compound, space group, functional, remark, formation energy from the elements [eV/atom]
InGaY4As6, "Cm, No. 8", MS0, doubtful: it includes the strain energy of another functional's geometry, -0.90
BaCaMg4Sb2Bi2, Cm, r2SCAN, -, -0.82
Zr2BTe, "R-3m, No. 166", r2SCAN, -, -0.89
Cd3Se2Te, "P3m1, No. 156", HSE06, -, -0.70